Simulation summary

YbBr3 (C2/m)
functional: r2SCAN+rVV10 shifted to the HSE06 gap
refractive index n (λ → ∞): 1.98
optical dielectric constant: 3.91
real part of the complex refractive index at 589 nm: 2.21
static electronic birefringence: 0.011
refractive-index anisotropy at 589 nm: 0.036
energy at which direct absorption first reaches 1 per micrometre: 2.52 eV